Computed values

V2BN (space group Cmcm, #63)
functional: r²SCAN
density: 5.98 g/cc
decomposition energy ΔEd (compound minus competing phases): 41 meV atom⁻¹
energy of cohesion: 6.18 eV atom⁻¹
Fermi-level density of states: 0.43 per eV per atom

Ti2Hf (space group P6/mmm, #191)
functional: revTPSS
net magnetic moment μ: 0.00 Bohr magnetons per atom

Ga11CrNb18 (space group C2, #5)
functional: r²SCAN
density: 8.22 g/cc
decomposition energy ΔEd (compound minus competing phases): 53 meV atom⁻¹
energy of cohesion: 5.37 eV atom⁻¹
Fermi-level density of states: 0.41 per eV per atom

V4Ta11 (space group P42/mnm, #136), H interstitial defect
functional: r²SCAN
interstitial hydrogen binding energy: 0.55 eV
relaxation volume of one H interstitial: 2.3 Å3
ΔM_tot of the cell on adding one H atom: 0.00 μB

Sc2Ni2Pb (space group Cmmm)
functional: r²SCAN
net magnetic moment μ: 0.00 Bohr magnetons per atom

Pb3P2O8 (space group C2/c, #15)
functional: G0W0 from r²SCAN
theoretical fundamental band gap from G₀W₀: 5.72 eV

ordered Mg0.125Zn0.875O2 (space group R-3, #148)
functional: r²SCANh
mean atomic volume: 9.5 Å^3/atom

InYCa (space group P63/mmc, #194)
functional: r²SCAN
remark: −2.76 eV on another face
ΔE_O* (r2SCAN): -3.567 eV